1. Al_Ga+F near the a-SiO₂/a-InGaZnO₄ interface (model 2), 6.4 Å into the amorphous InGaZnO4 from interface 1: r2SCAN (remark: one site in one model; includes a wider rearrangement of the stack; not checked against measurements) E_bind (> 0 if bound) relative to interstitial F 7.0 Å into amorphous InGaZnO₄, EF at VBM (a-InGaZnO₄) 0.76 eV